Simulation summary

Within r²SCAN+rVV10, the reaction O-Ti(C5H5)(NMe2)2* + H2O → O-Ti(C5H5)(NMe2)(OH)* + HNMe2 (co-reactant's ligand exchange; following O-H* + TiCp(NMe2)3 → O-Ti(C5H5)(NMe2)2* + HNMe2; the grafted Ti is bonded to one O of the surface) on α-cristobalite SiO2(101) surface with 4.9 single silanol groups/nm² (computational cell spanning 1.63 nm^2) is found to have a final length of the Ti-O bond formed in the reaction of 1.83 Å and a final length of the H-O bond formed in the reaction of 0.98 Å.